First-principles data

When orthorhombic HfWO5 (No. 38) is calculated with HSE06 (remark: doubtful), the reciprocal of the direction-averaged inverse hole effective mass is 2.693 m₀.
We ran LDA on orthorhombic ordered Na2AgP0.5Sb0.5 (No. 38) and found that its reciprocal of the direction-averaged inverse hole effective mass is 0.389 m₀.
When cristobalite-like GeSe2 (No. 122) is calculated with PBEsol, the reciprocal of the direction-averaged inverse hole effective mass is 0.387 m₀.
When orthorhombic CdPb2S3 (No. 71) is calculated with optPBE-vdW, the reciprocal of the direction-averaged inverse hole effective mass is 0.285 m₀.
We ran PBEsol on orthorhombic GaAl3P3N (No. 25) and found that its reciprocal of the direction-averaged inverse hole effective mass is 0.317 m₀, its modulus of rigidity (Hill average) is 54.13 GPa, its Hill-averaged Young's modulus is 138.0 GPa, its polycrystalline Poisson's ratio ν (Hill average) is 0.275 and its theoretical Vickers hardness (Hv, empirical model) is 8.174 GPa.
When rhombohedral Be3CdS2Se2 (No. 160) is calculated with PBEsol, the reciprocal of the direction-averaged inverse hole effective mass is 0.472 m₀, the modulus of rigidity (Hill average) is 38.75 GPa, the Hill-averaged Young's modulus is 99.04 GPa, the elastic tensor component C11 is 124.4 GPa and the elastic tensor component C12 is 41.97 GPa.
We ran GAM on tetragonal Li2TlSbO4 (No. 121) (remark: doubtful) and found that its reciprocal of the direction-averaged inverse hole effective mass is 1.956 m₀.
When K2CaGe2S4 (C2/m) is calculated with AM05 (remark: doubtful), the reciprocal of the direction-averaged inverse hole effective mass is 0.596 m₀.
We ran PBEsol on CsRb2KI4 (Cmmm) and found that its reciprocal of the direction-averaged inverse hole effective mass is 1.067 m₀, its modulus of rigidity (Hill average) is 5.21 GPa, its Hill-averaged Young's modulus is 13.49 GPa, its maximum zone-centre vibrational frequency of the computational cell is 103.5 1/cm, its mixing enthalpy with respect to Cmmm Rb3KI4 and Cmmm Cs3KI4 is -1.202 meV per atom and its polycrystalline Poisson's ratio ν (Hill average) is 0.295.
When In2SeBr6 (I4/m) is calculated with PBEsol (remark: doubtful), the reciprocal of the direction-averaged inverse hole effective mass is 0.927 m₀.
When trigonal InSbCl6 (No. 149) is calculated with vdW-DF-cx, the reciprocal of the direction-averaged inverse hole effective mass is 1.735 m₀, the modulus of rigidity (Hill average) is 5.02 GPa, the Hill-averaged Young's modulus is 13.04 GPa, the elastic tensor component C11 is 27.94 GPa and the elastic tensor component C12 is 14.19 GPa.
When monoclinic PbNb2O6 (No. 12) is calculated with PBEsol, the reciprocal of the direction-averaged inverse hole effective mass is 0.721 m₀, the modulus of rigidity (Hill average) is 43.79 GPa, the Hill-averaged Young's modulus is 113.9 GPa, the polycrystalline Poisson's ratio ν (Hill average) is 0.301 and the polycrystalline longitudinal sound velocity is 5.002 km s⁻¹. Experimentally, PbNb2O6 (phase not stated) has a Young's modulus of 29 GPa (298 K, poled ceramic, constant field). Experimentally, PbNb2O6 (Amm2) has a longitudinal speed of sound of 3300 m/s (piezoelectric transducer ceramic).
We ran rVV10 on VWO5 (P4/n) (remark: doubtful) and found that its reciprocal of the direction-averaged inverse hole effective mass is 2.661 m₀.
When K2CdBr4 (C2/m) is calculated with vdW-DF2 (remark: doubtful), the reciprocal of the direction-averaged inverse hole effective mass is 1.310 m₀.
We ran rev-vdW-DF2 on Sr2Ca4TeSe4S (C2) and found that its reciprocal of the direction-averaged inverse hole effective mass is 0.426 m₀.
We ran optB88-vdW on tetragonal Cs2SeI4 (No. 139) (remark: doubtful) and found that its reciprocal of the direction-averaged inverse hole effective mass is 4.227 m₀.
We ran LAK on YScAlN3 (P3m1) and found that its reciprocal of the direction-averaged inverse hole effective mass is 0.449 m₀.
When Cs2ZnTiTe4 (I-42m) is calculated with r2SCAN (remark: doubtful), the reciprocal of the direction-averaged inverse hole effective mass is 1.675 m₀.
When tetragonal NaCl2F (No. 123) is calculated with LDA, the reciprocal of the direction-averaged inverse hole effective mass is 1.417 m₀.
We ran mTASK on tetragonal BaScSe2F (No. 123) and found that its reciprocal of the direction-averaged inverse hole effective mass is 0.453 m₀.
When tetragonal Na2MgSiSe4 (No. 121) is calculated with PBEsol, the reciprocal of the direction-averaged inverse hole effective mass is 0.793 m₀, the modulus of rigidity (Hill average) is 13.26 GPa, the Hill-averaged Young's modulus is 34.73 GPa, the elastic tensor component C11 is 41.29 GPa and the elastic tensor component C12 is 24.92 GPa.
When MgY2O4 (Imma) is calculated with BEEF-vdW (remark: doubtful), the reciprocal of the direction-averaged inverse hole effective mass is 2.162 m₀.
When CsNaMg2Sb2 (P-3m1) is calculated with r2SCAN, the reciprocal of the direction-averaged inverse hole effective mass is 0.737 m₀.
When Co2SbAsS2 (P21) is calculated with r2SCAN, the reciprocal of the direction-averaged inverse hole effective mass is 0.535 m₀, the maximum zone-centre vibrational frequency of the computational cell is 393.7 1/cm and the mixing enthalpy with respect to Pca21 CoAsS and Pca21 CoSbS is 23.89 meV per atom.